| Compound | System | Functional | Remark | Result |
|---|---|---|---|---|
| bare TiN(100) surface | tricarbonyl(cycloheptatriene)molybdenum adsorbed on a full inhibitor layer of 3-hexyne (bound by hexyne → C6H9* + ½ H2; 2.8 per nm²), 1.78 nm² cell, gas at 10 Pa | transition-state theory on r2SCAN+rVV10 | not checked against measurements; with estimated vibrations | log10 of the fractional coverage of physisorbed or chemisorbed intact molecules in equilibrium with the gas at 250 °C, not counting reactions -8.4 |
| clean Ru(0001) | reaction HfCp(NMe2)3 → C11H22HfN3* + H* (by C-H scission; HfCp(NMe2)3 = (cyclopentadienyl)tris(dimethylamido)hafnium) at a full inhibitor layer of octylphosphonic acid (bound by OctPO3H2 → PC8H18O3* + ½ H2; 5.7 per nm²), less one molecule per cell,, 1.57 nm² cell | optB88-vdW//r2SCAN+rVV10 | not checked against measurements; from a constrained structure, not a true saddle; the inhibitors move aside, over an unknown barrier; the reference layer relaxed to a lower form | TS energy relative to separated reactants 6.31 eV; activation energy Ea referenced to the adsorbed state 7.32 eV; transition-state destabilization by the inhibitor (positive if raised), inhibited minus uninhibited surface at their respective best sites 8.49 eV |
| clean Cu(111) | reaction HfCp2Me2 → Hf(C5H5)2Me* + Me* (HfCp2Me2 = bis(cyclopentadienyl)dimethylhafnium) at a full inhibitor layer of pyridine (bound by pyridine → C5H4N* + ½ H2; 4.7 per nm²), less one molecule per cell,, 1.48 nm² cell | optB88-vdW//r2SCAN+rVV10 | not checked against measurements; from a constrained structure, not a true saddle; its electronic state is in doubt | TS energy relative to separated reactants 0.93 eV; activation energy Ea referenced to the adsorbed state 1.82 eV; transition-state destabilization by the inhibitor (positive if raised), inhibited minus uninhibited surface at their respective best sites 1.02 eV |
| amorphous HfO2 with 6.7×10¹⁴ OH/cm² | reaction C2H5S* + H2O → EtSH + OH* at a full inhibitor layer of ethanethiol (bound by EtSH + OH* → C2H5S* + H2O; 3.3 per nm²), 1.19 nm² cell, gas at 10 Pa | transition-state theory on HSE06-D3(BJ)//r2SCAN+rVV10 | r2SCAN+rVV10 missed its lab check on layers' densities and losses; one patch of a glass that a learned potential made; the reference surface relaxed to a lower form; the saddle may be that of another motion | base-10 logarithm of the per-site net rate in s⁻¹ at 150 °C, assuming no competing reactions -1.0; base-10 logarithm of the per-site net rate in s⁻¹ at 250 °C, assuming no competing reactions -0.8; base-10 logarithm of the per-site net rate in s⁻¹ at 350 °C, assuming no competing reactions -0.7; base-10 logarithm of the per-site net rate in s⁻¹ at 450 °C, assuming no competing reactions -0.6 |